First-principles data

Within DFT-r2SCAN, Ge7Pb in Pmm2 is found to have a mean density of states in a window of roughly ±0.4 eV centred on EF of 0.053 states/eV per atom.
Within SCC-DFTB (tight binding), a (001)-oriented β-tin Si surface (6.6 Å film) is found to have a mean density of states in a window of roughly ±0.4 eV centred on EF of 0.379 states/eV per atom.
Within rev-vdW-DF2, neutral antisite carbon on the lead sublattice (C_Pb) (next to 2 C) in C3GePb4 in P-4m2 (32-atom cell) is found to have a mean density of states in a window of roughly ±0.4 eV centred on EF of 0.210 states/eV per atom.
Within PBE+D3(BJ), neutral hydrogen in an interstitial position (H_i) in MoS2Te2V in P3m1 (24-atom cell) is found to have a mean density of states in a window of roughly ±0.4 eV centred on EF of 0.285 states/eV per atom, a spin polarization ratio near the Fermi energy of -13.55 %, a total spin magnetic moment of the cell of 1.992 μB and a maximum site-projected spin moment of 0.553 μB.